Calculated properties

Ge1 Ir1 Ni2 Pt1 Si3 (Pm), 2/2 superlattice by DFT (PBEsol) -> avg. distance from Pt to its 10 NNs 2.630 Å, avg. distance from Ir to its 10 NNs 2.604 Å
Ge1 Ni2 Pt2 Si3 (Pm) by DFT (PBEsol) -> avg. distance from Pt to its 10 NNs 2.634 Å
Au1 Pt1 (Cmmm), 1/1 superlattice by DFT (PBEsol) -> avg. distance from Pt to its 10 NNs 2.778 Å